PBEsol predicts that the (100) facet of monoclinic CaBiS₂Cl in C2/m (19.7 Å thick) has an IP of 5.37 eV.
LDA predicts that the (112̄0) facet of hexagonal KCuTe in P6₃/mmc (4.4 Å thick) has an IP of 4.03 eV.
HSE06+D3 predicts that a sheet of Hf3ZrS8 in R-3m (2 layers) has an IP of 7.01 eV.
HISS gives the (100) facet of orthorhombic BeCdSe₂ in Pmn2₁ (5.8 Å thick) an IP of 6.79 eV.
r²SCAN+D3(BJ) gives the (001) facet of monoclinic CaV₂O₆ in C2/c (5.6 Å thick) an IP of 8.62 eV.
r2SCAN gives the (100) facet of tetragonal ordered Cd₀.₅Zn₀.₅S in P4̄m2 (13.8 Å thick) an IP of 6.20 eV.
PBEsol predicts that the (110) facet of orthorhombic SnGe₂Se₂Te in Cmc2₁ (11.4 Å thick) has an IP of 4.35 eV.
r²SCAN+rVV10 predicts that the (100) facet of orthorhombic BiCoO₃ in Pnma (10.9 Å thick) has an IP of 5.13 eV.
HISS predicts that a sheet of rhombohedral SrI₂ in R3̄m (2-layer) has an IP of 7.81 eV.
PBEsol gives the (010) facet of monoclinic Sc₂S₃ in C2/c (10.8 Å thick) an IP of 5.81 eV.
PBEsol predicts that the (001) facet of monoclinic ZnAs₂ in P2₁/c (11.7 Å thick) has an IP of 5.07 eV.
PBEsol predicts that the (010) facet of orthorhombic Sr₂CdO₃ in Immm (10.1 Å thick) has an IP of 4.01 eV.
LDA predicts that a sheet of Ga2SeS in R3m (1 layer) (remark: doubtful) has an IP of 6.15 eV.
HSE06 gives a neutral Zr monovacancy in a sheet of ZrF₄ (40-atom simulation cell) an IP of 10.32 eV.
r2SCAN gives the (010) surface of InGaAl3Sb5 in Cm (6.6 Å film) an IP of 5.04 eV.
HSE06@PBE predicts that the (110) facet of orthorhombic Zn₂CdO₃ in Cmc2₁ (10.1 Å thick) has an IP of 7.08 eV.